crystal & space group & functional & remark & calculated band gap [eV] & experiment \\
\hline
CdSe & Fm-3m & HSE & doubtful & 0.38 & CdSe (P63mc): band gap = 1.7 eV (bulk) \\